DFT results

Q: What does DFT-r2SCAN give for the V_Al⁰ defect (site 1 of 2) in Ga2AlP3 in Cm, #8 (36-atom supercell)?
A: The mean outward shift of the defect site's first shell of neighbours is -0.024 Å and the largest shift of a host atom is 0.036 Å.

Q: What does DFT-r2SCAN give for the Sr_La⁰ defect in SrLaTi2O6 in Pmn2_1, #31 (40-atom supercell) (remark: doubtful: the result may have an error that comes from the set-up or the analysis)?
A: The mean outward shift of the defect site's first shell of neighbours is 0.063 Å.

Task: estimate the DFT-r2SCAN result for the V_Ga⁰ defect (next to 1 N) in Ga3BNP3 in Amm2, #38 (32-atom supercell) (remark: doubtful: the result may have an error that comes from the set-up or the analysis).
Answer: mean outward shift of the defect site's first shell of neighbours 0.236 Å

Q: What does DFT-r2SCAN give for a neutral Ni-on-P antisite in ScNi2P2 in P-3m1 (30-atom cell)?
A: The mean outward shift of the defect site's first shell of neighbours is 0.113 Å and the largest shift of a host atom is 0.120 Å.

Q: What does rVV10 give for the Sb_Se⁰ defect (next to 1 Al and 2 Sb) in AlSbSe4 in C2/m, #12 (36-atom supercell)?
A: The mean outward shift of the defect site's first shell of neighbours is 0.287 Å and the largest shift of a host atom is 1.100 Å.

Task: estimate the DFT-r2SCAN result for the Al_Ag⁰ defect (site 2 of 2) in Ag3ZnAl6 in P-3m1, #164 (40-atom supercell).
Answer: mean outward shift of the defect site's first shell of neighbours 0.003 Å and largest shift of a host atom 0.051 Å

Task: estimate the DFT-r2SCAN result for the V_Te⁰ defect in Na2TiTeO6 in R3, #146 (40-atom supercell).
Answer: mean outward shift of the defect site's first shell of neighbours 0.185 Å and largest shift of a host atom 0.318 Å

Q: What does DFT-r2SCAN give for the V_H⁰ defect in SrAsH in R3m, #160 (48-atom supercell)?
A: The mean outward shift of the defect site's first shell of neighbours is -0.061 Å and the largest shift of a host atom is 0.080 Å.

Task: estimate the DFT-HSE06 result for a neutral O vacancy (next to 2 Ti and 1 Zr) in ZrTi2GeO8 in C222 (72-atom cell).
Answer: mean outward shift of the defect site's first shell of neighbours 0.052 Å and largest shift of a host atom 0.073 Å

Task: estimate the DFT-r2SCAN result for the Cu_Pt⁰ defect in Pt2Cu5Ge in Pbam, #55 (32-atom supercell).
Answer: mean outward shift of the defect site's first shell of neighbours -0.034 Å and largest shift of a host atom 0.076 Å

Task: estimate the DFT-HSE06 result for the V_Te⁰ defect (site 2 of 2) in Li2In2STe3 in C2, #5 (32-atom supercell).
Answer: mean outward shift of the defect site's first shell of neighbours -0.052 Å and largest shift of a host atom 0.774 Å

Q: What does DFT-r2SCAN give for the V_P⁰ defect (site 1 of 3) in Al6P3AsSb2 in Pm, #6 (24-atom supercell)?
A: The mean outward shift of the defect site's first shell of neighbours is -0.258 Å and the largest shift of a host atom is 0.745 Å.

Task: estimate the r2SCAN+rVV10 result for the V_Se⁰ defect (site 2 of 5) in W3MoSe5Te3 in P1, #1 (24-atom supercell).
Answer: mean outward shift of the defect site's first shell of neighbours -0.088 Å and largest shift of a host atom 0.125 Å

Task: estimate the DFT-r2SCAN result for the V_Ga⁰ defect (site 2 of 3) in In3Ga3P2As4 in P3m1, #156 (48-atom supercell).
Answer: mean outward shift of the defect site's first shell of neighbours -0.111 Å and largest shift of a host atom 0.412 Å

Q: What does DFT-r2SCAN give for the Ga_P⁰ defect in Ga4Al2PAs5 in R3, #146 (48-atom supercell)?
A: The mean outward shift of the defect site's first shell of neighbours is 0.070 Å and the largest shift of a host atom is 0.099 Å.

Q: What does DFT-r2SCAN give for the V_Pt⁰ defect in Pt2Pd3Cu in P4/mmm, #123 (54-atom supercell)?
A: The mean outward shift of the defect site's first shell of neighbours is -0.056 Å and the largest shift of a host atom is 0.073 Å.

Task: estimate the DFT-r2SCAN result for the V_Ni⁰ defect in HfTiNi4 in F-43m, #216 (24-atom supercell).
Answer: mean outward shift of the defect site's first shell of neighbours -0.047 Å and largest shift of a host atom 0.184 Å

Task: estimate the DFT-r2SCAN result for a neutral Al vacancy (site 4 of 4) in Ga4Al4As7Sb in Cm (32-atom cell).
Answer: mean outward shift of the defect site's first shell of neighbours -0.082 Å and largest shift of a host atom 0.122 Å

Q: What does DFT-r2SCAN give for the V_La⁰ defect in CaLaPt4Sn2 in P-6m2, #187 (32-atom supercell)?
A: The mean outward shift of the defect site's first shell of neighbours is -0.065 Å and the largest shift of a host atom is 0.648 Å.

Q: What does DFT-r2SCAN give for a neutral Ba vacancy in Ba2Au3Sn4Bi in P-4m2 (30-atom cell)?
A: The mean outward shift of the defect site's first shell of neighbours is -0.214 Å.

Task: estimate the DFT-r2SCAN result for the V_Cu⁰ defect in barium cuprate in P4/mmm, #123 (32-atom supercell).
Answer: mean outward shift of the defect site's first shell of neighbours 0.197 Å and largest shift of a host atom 0.197 Å

Task: estimate the DFT-r2SCAN result for the V_Sn⁰ defect (5-fold site) in Sr2Rh4Sn3Bi in P-4m2, #115 (30-atom supercell).
Answer: mean outward shift of the defect site's first shell of neighbours -0.192 Å and largest shift of a host atom 0.272 Å

Task: estimate the DFT-r2SCAN result for a neutral Hf vacancy in Hf3ZrN in Pm-3m (35-atom cell).
Answer: mean outward shift of the defect site's first shell of neighbours 0.077 Å and largest shift of a host atom 0.077 Å

Q: What does DFT-r2SCAN give for the V_N⁰ defect (site 1 of 4) in GaAl5N4P2 in P3m1, #156 (36-atom supercell)?
A: The mean outward shift of the defect site's first shell of neighbours is 0.056 Å and the largest shift of a host atom is 0.164 Å.

Q: What does DFT-r2SCAN give for a neutral Y vacancy in Y2Ir3Zn in R-3m (24-atom cell)?
A: The mean outward shift of the defect site's first shell of neighbours is -0.045 Å and the largest shift of a host atom is 0.589 Å.

Task: estimate the DFT-r2SCAN result for the Sn_S⁰ defect in RaAg2SnS4 in I222, #23 (32-atom supercell).
Answer: mean outward shift of the defect site's first shell of neighbours -0.012 Å and largest shift of a host atom 0.539 Å

Q: What does DFT-r2SCAN give for the V_O⁰ defect (site 1 of 8) in Na2Te3Mo3O16 in C2, #5 (24-atom supercell)?
A: The mean outward shift of the defect site's first shell of neighbours is -0.118 Å and the largest shift of a host atom is 0.491 Å.

Task: estimate the DFT-r2SCAN result for the V_Li⁰ defect in LiTi3O6 in R3, #146 (40-atom supercell).
Answer: mean outward shift of the defect site's first shell of neighbours 0.070 Å and largest shift of a host atom 0.085 Å

Q: What does DFT-PBEsol give for the Se_Te⁰ defect (site 5 of 6) in Zn7SeTe6 in R3m, #160 (42-atom supercell)?
A: The mean outward shift of the defect site's first shell of neighbours is -0.135 Å and the largest shift of a host atom is 0.147 Å.

Q: What does DFT-r2SCAN give for the V_Rb⁰ defect (7-fold site) in Rb2AgPS4 in P-1, #2 (32-atom supercell)?
A: The mean outward shift of the defect site's first shell of neighbours is 0.056 Å and the largest shift of a host atom is 0.698 Å.

Task: estimate the DFT-r2SCAN result for the V_Y⁰ defect in yttrium nickel borocarbide in I4/mmm, #139 (30-atom supercell).
Answer: mean outward shift of the defect site's first shell of neighbours 0.035 Å and largest shift of a host atom 0.083 Å

Q: What does DFT-r2SCAN give for the V_La⁰ defect (next to 4 Sb and 2 Se) in La2SbSe in P4/mmm, #123 (32-atom supercell)?
A: The mean outward shift of the defect site's first shell of neighbours is -0.007 Å and the largest shift of a host atom is 0.098 Å.